MACE-MPA-0 (machine-learned potential) gives Cu$_3$PdRuCo$_2$ (space group Fmm2) an average volume per atom of 13 Å³ per atom.
PET-MAD-S 1.6 (machine-learned potential) predicts that BiPd$_4$As$_3$ (space group Imm2) has an average volume per atom of 18 Å³ per atom.
MN15-L predicts that O on the N site (O$_\text{N}$) (next to 3 In and 1 Sc) in AlIn$_3$Sc$_2$N$_6$ (space group P31m) (16.7% O) has a calculated largest eigenvalue gap in the neighborhood of the Fermi level of 1.066 eV and a calculated occupied-unoccupied gap of 0.000 eV.
DFT-HSE06 gives Cd substituting for Al (site 2 of 2) in D022 NbAl3 (space group I4/mmm) (1 in 27) a substitutional energy of 1.4 eV.
rev-vdW-DF2 gives Y on the Zr site (Y$_\text{Zr}$) (next to 4 Al, 4 Pd and 4 Zr) in AlPd$_2$Zr$_3$ (space group P4/mmm) (1 in 12) a density of states within about 0.4 eV of the Fermi energy of 0.906 states/eV per atom.
DFT-HSE06 predicts that ordered Mg$_{0.4}$Cd$_{0.6}$Se$_{0.4}$Te$_{0.6}$ (010) (space group Imm2) (4.5 Å film) has a valence band maximum below the vacuum level of 6.1 eV.
DFT-PBEsol predicts that rock-salt radium oxide (110) (4.0 Å film) has a γ$_{surf}$ of 0.4 J m-2.
SCAN+rVV10 predicts that Zn$_2$CdO$_3$ (space group Cmc2$_1$) (remark: doubtful: it includes the strain energy of another functional's geometry) has a formation energy per atom of -1.5 eV atom⁻¹.
DFT-r2SCAN gives Ag on the Pt site (Ag$_\text{Pt}$) (13-fold site) in PdPt$_2$Ge (space group Fmmm) (1 in 16) a density of states within about 0.4 eV of the Fermi energy of 0.301 states/eV per atom.
DFT-PBEsol gives Ni$_2$CoRu (11$\bar{2}$0) (space group R$\bar{3}$m) (5.1 Å film) a vacuum work function of 4.6 eV.
r2SCAN+D3(BJ)-ATM predicts that As substituting for O in HgO (space group P3221) (1 in 12) has a cell spin magnetic moment of 1 μ_B and a maximum site-projected spin moment of 0.338 μ_B.
DFT-HSE06 gives Ga$_5$N$_2$P$_3$ (100) (space group Imm2) (5.4 Å film) a γ$_{surf}$ of 0.9 J m-2.
AM05 predicts that Cu$_3$NiPt (110) (space group Imm2) (4.2 Å film) has a density of states within about 0.2 eV of the Fermi energy of 1.054 states/eV per atom.
HLE16 gives neutral antisite Te on the S sublattice (Te$_\text{S}$) in Pb$_6$S$_2$Se$_3$Te (space group P$\bar{3}$m1) (48-atom cell) a calculated largest eigenvalue gap in the neighborhood of the Fermi level of 1.371 eV and a calculated occupied-unoccupied gap of 1.371 eV.
DFT-PBEsol predicts that Zn on the Mg site (Zn$_\text{Mg}$) in MgBa$_3$O (space group Pm$\bar{3}$m) (1 in 8) has a substitutional energy of 0.1 eV.
AM05 gives a neutral O monovacancy (V$_\text{O}$) in Ti$_4$C$_3$O (space group Cmmm) (32-atom cell, from the pure elements) (remark: doubtful: it includes the strain energy of another functional's geometry) a defect formation enthalpy ΔH$_f$ of 4.7 eV.
HSEsol predicts that Pb$_2$CsF$_5$ (100) (space group I4/mmm) (9.4 Å film) (remark: doubtful: the cells may differ in a second way, such as a distortion that only some of them made, so their differences needn't come from the stated change) has a calculated minimum direct band gap of 5.418 eV.
DFT-PBEsol gives GaNi$_2$V (110) (space group P4/mmm) (7.4 Å film) a calculated bandgap energy of 0.0 eV.
DFT-PBEsol gives the (11-20) surface of V4AlC2P (space group P-6m2) (4.4 Å film) a γ$_{surf}$ of 2.9 J m-2.
PET-OMat-S (machine-learned potential) gives SnAu$_2$BaSeS$_3$ (space group P1) a polycrystalline transverse sound velocity of 1.161 km s⁻¹ and a Debye temperature from elastic constants of 127.3 K.
LDA (VWN) predicts that Ni$_8$Co$_3$ (100) (space group C2/m) (3.8 Å film) has a density of states within about 0.2 eV of the Fermi energy of 1.559 states/eV per atom, a spin polarization P close to the Fermi level of -74.42 % and a maximum site-projected spin moment of 1.837 μ_B.
DFT-PBEsol gives a neutral K monovacancy (V$_\text{K}$) (site 2 of 2) in ordered Cs$_{0.25}$Rb$_{0.25}$K$_{0.5}$Cl (space group P2/m) (32-atom cell) a cell spin magnetic moment of 1 μ_B and a maximum site-projected spin moment of 0.142 μ_B.
r2SCAN+D4 gives an atomically thin sheet of ordered Sb$_2$Se$_{2.5}$S$_{0.5}$ a m$_e$* of 0.16 m_0.
DFT-r2SCAN predicts that a neutral Ni monovacancy (V$_\text{Ni}$) (site 1 of 4) in Ni$_9$FeZr$_2$ (space group P4/mmm) (48-atom cell) has an average nearest-neighbor outward relaxation at the defect site of -0.024 Å and a largest host-atom relaxation distance of 0.035 Å.